Simulation summary

isolated system of one neutral zinc atom and one neutral iodine atom, lowest-lying state found, central collision (b = 0), energy in the centre-of-mass frame by scalar-relativistic r2SCAN (remark: not checked against measurements) => r_min at 1 eV 1.941 angstrom, r_min at 3 eV 1.831 angstrom, r_min at 10 eV 1.628 angstrom, r_min at 30 eV 1.390 angstrom, r_min at 100 eV 1.114 angstrom, r_min at 300 eV 0.884 angstrom
H interstitial in low-density amorphous InGaZnO4 (5.53 g/cm³), Δμ = 0 relative to ½H2, EF = CBM, sample 3 with 168 atoms by HSE06 (remark: a learned potential made the glass; not checked against measurements; includes a lasting rearrangement of the glass) => defect formation energy at the lowest-energy site (q = -1, OH beside two trapped electrons) -0.04 eV
In3AlAs4 (space group P-43m), Cr on Al's site, an ordered alloy by r2SCAN+rVV10 with HSE06 band edges (remark: unreliable, as a larger cell changes the relaxation energy greatly; this method missed its lab check on levels) => reorganisation energy λ for electron capture by a centre of charge +1 0.18 eV, mean phonon energy Eph for capture of an electron by the +1 charge state 21 meV
W(CO)6 on the clean bixbyite In2O3(111) surface, molecular adsorbate, areal density 0.56 nm⁻² by r2SCAN+rVV10 (remark: the gap nearly closes, so it's sensitive to the cell and method; a bond of the surface opens) => adsorbate charge state from Bader charge analysis (net charge, electron gain negative) -0.11 e, VL shift upon adsorption 0.68 eV
gas-phase reaction YI2 → YI + I by a collision-limit estimate on ωB97M(2)//PBE0-D3(BJ) (remark: not checked against measurements) => upper bound on log10(k∞/s⁻¹) at 200 °C -23.5, upper bound on log10(k∞/s⁻¹) at 300 °C -16.8, upper bound on log10(k∞/s⁻¹) at 400 °C -12.1
interstitial fluorine in amorphous indium gallium zinc oxide (In:Ga:Zn = 2:1:1), Fermi level at the conduction band edge, relative to ½F2 by HISS (remark: a learned potential made the glass; not checked against measurements) => standard deviation of the site-dependent formation energy for the charge state q = -1 0.25 eV
pristine Ir(111), reaction MoCl5 → MoCl4* + Cl*, A = 1.02 nm² per cell by r2SCAN+rVV10 (remark: not checked against measurements) => E(adsorbed products) − E(separated reactants) -4.41 eV
gaseous SeI2⁻, doublet, anion of: selenium diiodide by ωB97X-D3(BJ) => harmonic wavenumber of normal mode 1 of 3 in order of increasing frequency 53 cm^-1, harmonic wavenumber of normal mode 2 of 3 in order of increasing frequency 122 cm^-1, harmonic wavenumber of normal mode 3 of 3 in order of increasing frequency 158 cm^-1